delta′-Ti2N (I41/amd), +0.75% biaxial strain in the (110) plane / PET-OMAD-S (machine-learned potential) / strain energy per atom 1.257 meV/atom / half-trace of the in-plane stress tensor (compression negative) 2.174 GPa
U3As4 (#220) / MS0 / magnetic moment per atom 0.86 μB per atom; vs measured: saturation moment per atom = 0.733 μB (Th3P4 type)
CdCr2VO6 (#146), +3% [11-20] uniaxial strain / r²SCAN (remark: doubtful: the cells may differ in a second way, such as a distortion that only some of them made, so their differences needn't come from the stated change) / strain energy per atom -5.563 meV/atom
SnAs4Se7 (P-3m1), -1.2% uniaxial strain along [11-20] / r2SCAN+rVV10 / strain energy per atom 0.942 meV/atom / σ_uniaxial (tensile > 0) -1.051 GPa
FeTeCl7 (#1), 8 GPa / LDA / largest single-site spin moment (m_max) 3.493 μB / hole effective mass mh* harmonically averaged over directions 2.689 m0
MoNb2Se3Te3 (#156) / rev-vdW-DF2 / mean density of states in a window of roughly ±0.2 eV centred on EF 0.616 states/eV per atom
Nb16CuPt (#65), +1.6% (010) biaxial strain / HSE06 / atomic volume 17.5 Å3/atom
CaV2O6 (P-31m) / r²SCAN / hole effective mass mh* harmonically averaged over directions 1.502 m0
La2Pt3Ag3 (#38), +3.6% (001) biaxial strain / r²SCAN / a-axis length 4.758 angstrom / unit-cell edge length b 6.056 angstrom / unit-cell edge length c 12.01 angstrom / density 11.39 g/cm³ / average nearest-neighbour interatomic distance 2.874 angstrom / min. Ag–1NN distance 2.799 angstrom
Pb3ZrTi2O9 (#6), +1.6% [001] uniaxial strain / PET-MAD-S 1.6 (machine-learned potential) / atomic volume 13.6 Å3/atom
AuZnInSe3 (#8) / MACE-MPA-0+D3(BJ) (machine-learned potential) (remark: without LO-TO splitting) / highest-frequency Γ mode without LO–TO splitting 223 cm⁻¹
La3Y2GaO9 (#156) / HSE06 / atomic volume 14.3 Å3/atom